First-principles data

| Formula | Space group | Case | Functional | Remark | Result |
|---|---|---|---|---|---|
| asymmetric 52.2° Σ75 (3 -4 0)/(2 -11 10) grain boundary of CsCl-type NiAl with interstitial oxygen | - | site no. 128 of 141 in order of increasing energy from a machine-learning potential, 0.81 solutes per nm² | r²SCAN | not checked against measurements; may depend on the cell's size | energy of segregation from the most favourable site in bulk NiAl (negative if exothermic) -0.13 eV |
| monoclinic (P21/c) HfO2 with Mn on 3.12% of the cation sites and compensating vacancies on 1.56% of the O sites | - | stress-free, one quasi-random Hf31MnO63 cell | r²SCAN+rVV10 | not checked against measurements | bulk modulus (Voigt–Reuss–Hill average) 194 GPa; Hill-averaged shear modulus 100 GPa |
| beta-silicon nitride | - | C_N-B_Si, charge +1, spin 1/2, on the N site with 3 Si at a mean 1.73 Å, about C1 symmetry, nucleus: B with 3 N at 1.47 to 1.50 Å, part of the defect, 2.72 Å from the atom with the most spin | r²SCAN on HSE06 geometries | in a test radical the isotropic part was over 25% off the all-electron value | isotropic component of the boron-11 hyperfine interaction -1.11 MHz; axial part b of the boron-11 hyperfine tensor (where A∥ = a + 2b) 0.85 MHz |
| isolated slab with 6 metal-atom layers built from bulk ferroelectric Pca21 HfO2 in the (010) orientation | - | polar axis: c, adsorbed HCl: 1 per face, cell area: 26 Å² | HSE06 on r²SCAN+rVV10 geometries | not checked against measurements; sensitive to the arrangement of H; the k-mesh can miss a band edge | ionisation energy (mean of both faces) 8.86 eV; EA (average of both surfaces) 3.26 eV; calculated electronic band gap (counting any surface states) 5.60 eV |
| Ru(0001) surface with a (2×2) quarter-monolayer oxygen overlayer at hcp sites and 7.9 subsequently adsorbed fluorine atoms per nm² | - | reaction 1/2 F2(g) → F(surface), cell area 1.01 nm² | RPBE//r²SCAN+rVV10 | r2SCAN+rVV10 missed its lab check | mean reaction energy between zero coverage and this coverage -2.52 eV; average reaction energy from 4.0 per nm² to this coverage -2.38 eV |
| gas-phase ion-pair formation e⁻ + Si(OH)(OEt) → Si(OEt)⁺ + OH⁻ + e⁻ | - | - | B2GP-PLYP-D3(BJ)//ωB97X-D3(BJ) | not checked against measurements | thermodynamic threshold (T = 0 K) 9.56 eV |
| interstitially incorporated O2 molecule in amorphous InGaZnO4 prepared by melt quenching at 270 K/ps | - | next to a void, where at charge 0 it settles as molecular O2 in the triplet state, both O atoms lacking bonds to metal cations | r²SCAN | a learned potential made the glass; not checked against measurements, and a related check on crystals missed; one site in one model; includes a lasting rearrangement of the glass | Ec − ε(0/2-) 0.32 eV; Ec − ε(0/-) 0.40 eV; Ec − ε(-/2-) 0.25 eV |
| gaseous tantalum pentachloride (TaCl5) | - | Cl atom (bonded to Ta; Cl-Ta 2.27 Å; one of 3 alike), isolated-molecule calculation | RPBE ΔSCF on r²SCAN+rVV10 geometries | its lab check passed, but lacked some of these elements | Cl 2p3/2 core-electron binding energy (CEBE) relative to vacuum after calibration to a single measured line 206.13 eV; Cl 2p3/2 core-level shift (CLS) from the line of Cl bound to H in gas-phase HCl -1.26 eV |
| clean Mo(110) | - | MoCl5 adsorbed on a full inhibitor layer of CF3COOH (bound by CF3COOH → C2OF3* + O* + ½ H2; 3.9 per nm²), supercell area of 1.54 nm² | transition-state theory on r²SCAN+rVV10 | not checked against measurements; with estimated vibrations | Ea(molecular desorption, 400 °C) in the Arrhenius rate law 0.57 eV; log10 of the frequency factor for molecular desorption in s⁻¹ at 400 °C 16.8; log10 of the molecular desorption rate constant in s⁻¹ at 250 °C 11.3; log10 of the molecular desorption rate constant in s⁻¹ at 400 °C 12.6 |
| gaseous SiEt | - | name: ethylsilicon | binary-encounter-Bethe (BEB) theory on Hartree-Fock orbitals with an ωB97M-V threshold | not checked against measurements | maximum total electron ionization cross section σ_max 9.87 Å²; electron kinetic energy at the ionisation cross-section peak (E_peak) 60 eV |
| Cu(111) slab with an adatom | - | reaction Cu* + HCl(g) + 2 PMe3(g) → CuCl(PMe3)2(g) + 0.5 H2(g) at the added Cu atom (originally bonded to 3 Cu), cell area 1.37 nm² | RPBE//r²SCAN+rVV10 | not checked against measurements | energy of the overall reaction per atom removed -1.65 eV |
| cubic Laves phase SrPd2 | Fd-3m | DFT-r2SCAN optimised crystal structure | r²SCAN + SOC + Boltzmann transport with a constant mean free path | the same calculation in r2SCAN missed its lab check; the mean Hall coefficient's sign depends on the scattering that is assumed | ordinary low-field Hall coefficient RH at 295 K (negative for electrons) -17.3 ×10⁻¹⁰ m³/C |